PtFeBa2N (space group P4/mmm), at 4 GPa
functional: r2SCAN
cell parameter a: 5.568 Å
cell parameter along the c axis: 3.628 Å
volumetric mass density: 7.967 g cm⁻³
average nearest-neighbour interatomic distance: 2.504 Å
⟨dNN⟩ (Fe site, 2-fold coordination): 1.814 Å